Computed values

formula, system, functional, remark, A_iso(¹⁷⁷Hf) [MHz], ¹⁷⁷Hf anisotropic hyperfine parameter b (A∥ = a + 2b) [MHz]
baddeleyite-type HfO₂, "sulfur–tungsten complex (S_O–W_Hf), charge +1, spin 1/2, on the O site with 4 Hf at a mean 2.20 Å, about C1 symmetry, nucleus: Hf with 7 O at 2.03 to 2.24 Å, 3.23 Å from the atom with the most spin", r2SCAN on HSE06 geometries, hardly checked against measurements for such a metal; the isotropic part lacks core polarization, 10.1, 0.48